Formula  Space group  Case  Theory  Remark  Result
cubic C  No. 227  (Ge_C + Mg_C) complex, charge 0, atom: Mg with 9 C at 1.83 to 2.12 Å and 1 Ge at 2.22 Å, part of the defect  PBEsol ΔSCF on r2SCAN geometries  such values missed their lab check, which had only other elements; one k-point can split like atoms by about 0.3 eV; the frozen core may make Mg's shifts 10 to 20% too large  ΔE_B(Mg 2p) relative to Mg_C (q = -2) 4.55 eV
zinc-blende GaP  F-43m  Mg on Ga's site next to O on P's site, charge 0, atom: Mg with 1 O at 2.10 Å and 3 P at 2.52 Å, part of the defect  PBEsol ΔSCF on r2SCAN geometries  such values missed their lab check, which had only other elements; one k-point can split like atoms by about 0.3 eV; the frozen core may make Mg's shifts 10 to 20% too large  ΔE_B(Mg 2p) relative to Mg_Ga (q = -1) 1.23 eV
rhombohedral LaAlO₃  -  (Mg_Al + Sr_La) complex, charge 0, atom: Mg with 6 O at 1.96 to 2.19 Å, part of the defect  PBEsol ΔSCF on r2SCAN geometries  such values missed their lab check, which had only other elements; the frozen core may make Mg's shifts 10 to 20% too large  ΔE_B(Mg 2p) relative to Mg_Al (q = -1) 0.49 eV
MgO  Fm-3m  B on Mg's site next to B on Mg's site, charge 0, atom: Mg with 6 O at 1.97 to 2.13 Å and 1 B at 2.48 Å, 2.5 Å from the defect  r2SCAN ΔSCF  such values missed their lab check, which had only other elements; the frozen core may make Mg's shifts 10 to 20% too large  Mg 2p core-level shift relative to the perfect crystal -0.22 eV; initial-state contribution to the Mg 2p core-level shift relative to the perfect crystal -0.18 eV; final-state term of the Mg 2p CLS (referenced to the defect-free bulk) -0.04 eV
4H-SiC  P63mc  Mg on Si's site next to a vacancy of C, 4H polytype, charge -2, on the C site with 4 Si at 1.88 to 1.90 Å and the Si site with 4 C at 1.88 to 1.89 Å, atom: Mg with 3 C at 2.10 to 2.16 Å, part of the defect  r2SCAN ΔSCF  such values missed their lab check, which had only other elements; the frozen core may make Mg's shifts 10 to 20% too large  ΔE_B(Mg 2p) relative to Mg_Si (q = -2) 0.89 eV; initial-state component of the Mg 2p XPS chemical shift, referenced to magnesium substituting for silicon in the -2 charge state 0.96 eV; final-state contribution to the Mg 2p core-level shift relative to Mg on the Si site in charge state -2 -0.07 eV